{"formula": "Mg5CdS6", "sg": "C2/m", "xc": "r2SCAN", "net magnetization [μ_B/atom]": 0.0}
{"formula": "calcium-ferrite-type CaGa2O4", "xc": "r2SCAN", "enthalpy of formation [eV per atom]": -2.4}
{"formula": "Sr16Bi7PdPtSc7O48", "sg": "P-1, #2", "case": "(11-1) facet", "xc": "r2SCAN", "remark": "may be polar", "E_surf [J/m^2]": 1.3}
{"formula": "HfTiO4", "sg": "P2/c", "case": "(110) surface", "xc": "r2SCAN", "remark": "perhaps lowered by a distortion", "E_surf [J/m^2]": 1.4}
{"formula": "Mg2ZnTe3", "sg": "Cc, #9", "case": "H interstitial (H_i)", "xc": "r²SCAN+rVV10, against HSE06's band edges", "ionisation energy of the defect's deepest level with respect to the closer band edge [eV]": 1.20, "position of the defect's donor level below E_CBM [eV]": 1.73, "acceptor ionisation energy (E_A − E_V) [eV]": 1.20, "H⁺ interstitial formation energy at the valence band edge [eV]": 0.80}
{"formula": "Mg2Cr8Ir4Pd9Ag", "sg": "P4/mmm, #123", "case": "(001) facet", "xc": "RPBE", "RPBE E_ad(OH) [eV]": -0.49, "RPBE E_ad(HCOO) [eV]": -1.49, "RPBE adsorption energy difference (OH minus HCOO) [eV]": 1.00}
{"formula": "ThHfO4", "sg": "I41/a, #88", "case": "(103) facet", "xc": "r²SCAN+rVV10", "E_surf [J/m^2]": 1.6}
{"formula": "Rb2Hf6N9", "sg": "R-3", "xc": "r2SCAN", "cell volume per atom [A^3/atom]": 15}